Computed values

compound & symmetry & case & method & result \\
\hline
trigonal As & P-3m1, no. 164 & nanosheet, 2-layer & r2SCAN+D3(BJ) & ⟨dNN⟩ 2.474 Å; distance between the outermost atomic planes 6.020 Å; mean interlayer distance 4.650 Å \\
monoclinic GeO2 & P21/c & (001) surface, 7.0 Å film & HSE06 & ⟨dNN⟩ 1.780 Å; slab thickness d between the centres of the outermost atoms 6.852 Å; shortest interatomic contact 1.748 Å \\
Be3ZnCd2Se3Te3 & P31m & (10-10) surface, 18.3 Å film & PBEsol & ⟨dNN⟩ 2.345 Å; slab thickness d between the centres of the outermost atoms 16.56 Å; shortest interatomic contact 2.137 Å \\
La3Ni2Si3 & Cmcm & (110) surface, 7.6 Å film & r2SCAN & ⟨dNN⟩ 2.483 Å; slab thickness d between the centres of the outermost atoms 5.955 Å; shortest interatomic contact 2.287 Å \\
monoclinic Y4CuIn & P21/m, no. 11 & (0 1 0) slab, 10.4 Å thick film & r2SCAN & ⟨dNN⟩ 2.922 Å; slab thickness d between the centres of the outermost atoms 10.17 Å; shortest interatomic contact 2.743 Å \\
Sc3Ta2NbC6 & - & slab cut parallel to the (010) plane, approximately 14 Å in thickness, {11-20}-oriented in the parent hexagonal frame, yttrium in place of the outermost scandium & PBEsol & ⟨dNN⟩ 2.179 Å; distance between the outermost atomic planes 13.16 Å; distance from a substituent to the closest unsubstituted atom of the slab 2.431 Å \\
tetragonal LaGa6 & P4/nbm, no. 125 & (1 0 1) slab, 4.7 Å thick film & PBEsol & ⟨dNN⟩ 2.560 Å; slab thickness d between the centres of the outermost atoms 3.763 Å; shortest interatomic contact 2.432 Å \\
rhombohedral SrMgPdAg & R3m, no. 160 & (11-20) slab, 9.2 Å thick film & r2SCAN & ⟨dNN⟩ 2.784 Å; slab thickness d between the centres of the outermost atoms 6.925 Å; shortest interatomic contact 2.584 Å \\
rhombohedral La2CuAl6Si4 & R-3m, no. 166 & (10-11) slab, 3.6 Å thick film & r2SCAN & ⟨dNN⟩ 2.518 Å; slab thickness d between the centres of the outermost atoms 4.817 Å; shortest interatomic contact 2.391 Å \\
Hf3Si & - & slab cut parallel to the (100) plane, roughly 11 Å in thickness, outermost Hf sites occupied by Mn & PBEsol & ⟨dNN⟩ 2.656 Å; distance between the outermost atomic planes 9.831 Å; distance from a substituent to the closest unsubstituted atom of the slab 2.490 Å \\
tetragonal CaNbIr2Al & I-4m2, no. 119 & (1 0 0) slab, 6.2 Å thick film & r2SCAN & ⟨dNN⟩ 2.603 Å; slab thickness d between the centres of the outermost atoms 4.115 Å; shortest interatomic contact 2.437 Å \\
hexagonal Ni3GeTe2 & P63/mmc, no. 194 & nanosheet, 2-layer & r2SCAN+D3(BJ) & ⟨dNN⟩ 2.459 Å; distance between the outermost atomic planes 13.28 Å; mean interlayer distance 8.140 Å \\
orthorhombic Pd3Ag4 & Immm, no. 71 & (1 0 0) slab, 5.6 Å thick film & r2SCAN & ⟨dNN⟩ 2.768 Å; slab thickness d between the centres of the outermost atoms 4.295 Å; shortest interatomic contact 2.748 Å \\
CeCoGe3 & - & slab cut parallel to the (100) plane, roughly 11 Å in thickness, outermost Ce sites occupied by Y & PBEsol & ⟨dNN⟩ 2.424 Å; distance between the outermost atomic planes 8.801 Å; distance from a substituent to the closest unsubstituted atom of the slab 2.880 Å \\
Ta4Mo & I4/mmm & (001) surface, 8.2 Å film & r2SCAN & ⟨dNN⟩ 2.762 Å; slab thickness d between the centres of the outermost atoms 6.219 Å; shortest interatomic contact 2.752 Å \\
trigonal Co3AgCu2 & P3m1, no. 156 & (11-20) slab, 5.1 Å thick film & r2SCAN & ⟨dNN⟩ 2.407 Å; slab thickness d between the centres of the outermost atoms 4.487 Å; shortest interatomic contact 2.301 Å \\
orthorhombic Zr3Ga5 & Cmcm, no. 63 & (1 1 0) slab, 11.0 Å thick film & r2SCAN & ⟨dNN⟩ 2.657 Å; slab thickness d between the centres of the outermost atoms 10.97 Å; shortest interatomic contact 2.534 Å \\
Tl2WCl4Br2 & C2/m & (110) surface, 11.4 Å film & PBEsol & ⟨dNN⟩ 2.570 Å; slab thickness d between the centres of the outermost atoms 8.680 Å; shortest interatomic contact 2.337 Å \\
tetragonal YCo2Ge2 & I4/mmm, no. 139 & (1 0 0) slab, 5.8 Å thick film & r2SCAN & ⟨dNN⟩ 2.411 Å; slab thickness d between the centres of the outermost atoms 4.151 Å; shortest interatomic contact 2.226 Å \\
orthorhombic PdAg2 & Pnma, no. 62 & (0 0 1) slab, 18.1 Å thick film & r2SCAN & ⟨dNN⟩ 2.764 Å; slab thickness d between the centres of the outermost atoms 16.32 Å; shortest interatomic contact 2.699 Å \\
hexagonal Ti4AuC2Sb & P-6m2, no. 187 & (11-20) slab, 6.2 Å thick film & r2SCAN & ⟨dNN⟩ 2.207 Å; slab thickness d between the centres of the outermost atoms 5.723 Å; shortest interatomic contact 1.984 Å \\
brookite (TiO2) & - & (0 1 0) slab, 4.6 Å thick film & r2SCAN & ⟨dNN⟩ 1.826 Å; slab thickness d between the centres of the outermost atoms 3.939 Å; shortest interatomic contact 1.810 Å \\
monoclinic Y2Pd2Cu3 & C2/m, no. 12 & (0 0 1) slab, 11.8 Å thick film & r2SCAN & ⟨dNN⟩ 2.611 Å; slab thickness d between the centres of the outermost atoms 10.81 Å; shortest interatomic contact 2.411 Å \\
trigonal MoCrC & P3m1, no. 156 & (11-20) slab, 7.3 Å thick film & PBEsol & ⟨dNN⟩ 1.957 Å; slab thickness d between the centres of the outermost atoms 5.976 Å; shortest interatomic contact 1.876 Å \\